DFT results

| Compound | Case | Functional | Remark | E$_{TS}$ − E(separated reactants) [eV] | Energy barrier with respect to the adsorbed state [eV] | Inhibitor-induced shift in transition-state energy (inhibited minus uninhibited surface, each at its best site) [eV] |
|---|---|---|---|---|---|---|
| amorphous SiO$_2$ with 4.1 OH/nm² | reaction O-H* + HfCl4 → O-HfCl3* + HCl at a full inhibitor layer of butyltrihydroxysilane (bound by Si(nBu)(OH)3 + H* → SiC4H11O2* + H2O; 2.8 per nm²), less one molecule per cell,, 1.45 nm² cell | rev-vdW-DF2//r2SCAN+rVV10 | not checked against measurements; one patch of a glass that a learned potential made; the slab has a lower form; the top may be a constrained point on the way into the layer | -0.83 | 0.56 | -0.37 |